First-principles data

Within r2SCAN, 6H-perovskite Ba₃FeIr₂O₉ (10-11) (Fe termination above Ba₂O₆ and, on the other side, BaO termination above BaO) is found to have an average surface formation energy of 1.00 J/m^2 and a directionally averaged mean tensile surface stress f of 0.6 N/m.